compound & symmetry & method & remark & cell volume per atom [Å^3/atom] \\
\hline
YScZr$_6$Cu$_4$ & I4mm & PBEsol & - & 19.2 \\
Co$_3$Ga$_2$ & P4/mmm & PBEsol & - & 11.3 \\
Cs$_2$RbTcO$_4$ & I$\bar{4}$2m & r2SCAN & - & 23.7 \\
Ga4AlAsP4 & Imm2 & MACE-MPA-0 (machine-learned potential) & - & 21.4 \\
FeTa$_2$S$_6$ & Cm & rVV10 & - & 18.8 \\
Cs2Na2Mg3CdSb4 & Cm & SevenNet-0 (machine-learned potential) & - & 34.3 \\
Cd2Pb2P3Sb & C2 & PBEsol & - & 28.4 \\
Sr$_2$TeSeV$_4$O$_{16}$ & C2/m & SCAN+rVV10 & doubtful: the cell may not be fully relaxed & 14.8 \\
Pt$_8$Ga & I4/mmm & r2SCAN & - & 15.1 \\
Mg$_2$Pt$_5$As$_2$ & P4/mmm & MS-B86bl & - & 16.5 \\
MgHf$_2$In & P4/mmm & HSE06 & - & 21.4 \\
CsGeSbBr$_6$ & P312 & PET-MAD-S 1.6 (machine-learned potential) & - & 41.5 \\